First-principles data

- fenaksite (KNaFeSi₄O₁₀): r2SCAN+U average spin moment per Fe atom including induced moments 4 μ_B
- K₂MnU₃O₁₁ [R3̄c]: r2SCAN+U average spin moment per Mn atom including induced moments 5 μ_B
- Mn2AuBr8 [C2/m]: r2SCAN average spin moment per Mn atom including induced moments 4.49 μ_B
- YFeSbO₆ [P312]: r2SCAN+U average spin moment per Fe atom including induced moments 4 μ_B
- Li₄Ca₃Mn₂N₆ [C2/m]: r2SCAN average spin moment per Mn atom including induced moments 2 μ_B
- Rb₃MnBr₅ [I4/mcm]: r2SCAN+U+rVV10 average spin moment per Mn atom including induced moments 5 μ_B
- LaFeNiSi₂ [I4̄m2]: r2SCAN average spin moment per Fe atom including induced moments 2.4 μ_B
- NaRu(CO₃)₂ [R3̄]: r2SCAN average spin moment per Ru atom including induced moments 1 μ_B
- RaYCuFeO₅ [P4mm]: r2SCAN average spin moment per Cu atom including induced moments 0.62 μ_B, average spin moment per Fe atom including induced moments 4.72 μ_B
- AgPbF₆ [P1̄]: r2SCAN average spin moment per Ag atom including induced moments 1 μ_B
- Pb2TcF8 [C2/m]: r2SCAN average spin moment per Tc atom including induced moments 3 μ_B
- Rb₂OsBr₆ [I4/mmm]: r2SCAN+rVV10 average spin moment per Os atom including induced moments 2 μ_B
- GeVF₅ [C2/c]: r2SCAN+U average spin moment per V atom including induced moments 2 μ_B
- Lu₂MgCrO₆ [P1̄]: r2SCAN+U average spin moment per Cr atom including induced moments 2 μ_B
- Cu₂InCrO₄ [P3̄m1]: r2SCAN+U average spin moment per Cr atom including induced moments 3 μ_B
- VP₂ [I4/mcm]: r2SCAN average spin moment per V atom including induced moments 0.87 μ_B
- VAuGa₂ [P4/mmm]: r2SCAN average spin moment per V atom including induced moments 1.81 μ_B
- Ba₂MnSe₃ [Cmcm]: r2SCAN average spin moment per Mn atom including induced moments 4.93 μ_B
- MnInO3 [P-1]: r2SCAN+U average spin moment per Mn atom including induced moments 4 μ_B
- Cr2NiRh2 [C2/m]: r2SCAN average spin moment per Cr atom including induced moments 2.2 μ_B
- NaV₂Cl₈ [C2/m]: r2SCAN average spin moment per V atom including induced moments 1.5 μ_B
- CsCuVCl₆ [C2]: r2SCAN+U+rVV10 average spin moment per Cu atom including induced moments 1 μ_B, average spin moment per V atom including induced moments 2 μ_B
- BaEuSn [Pnma]: r2SCAN+U average spin moment per Eu atom including induced moments 6.96 μ_B
- ZrVCr [Imma]: r2SCAN average spin moment per V atom including induced moments 0.55 μ_B, average spin moment per Cr atom including induced moments 1.76 μ_B
- K2WCl4F2 [C2/m]: r2SCAN+U+rVV10 average spin moment per W atom including induced moments 2 μ_B
- CaRh2O6 [P-31m]: r2SCAN average spin moment per Rh atom including induced moments 1.79 μ_B
- Fr2CrF5 [P4/mmm]: r2SCAN+U average spin moment per Cr atom including induced moments 3 μ_B
- Gd₆IrO₁₂ [R3̄]: r2SCAN average spin moment per Gd atom including induced moments 7 μ_B, average spin moment per Ir atom including induced moments 3 μ_B
- MgNiSnO4 [Imma]: r2SCAN+U average spin moment per Ni atom including induced moments 2 μ_B
- Sr2MnCrN4 [Pmmn]: r2SCAN average spin moment per Mn atom including induced moments 4.82 μ_B
- MgMnS₂ [R3m]: r2SCAN average spin moment per Mn atom including induced moments 4.88 μ_B
- CoUO4 [Imma]: r2SCAN+U average spin moment per Co atom including induced moments 3 μ_B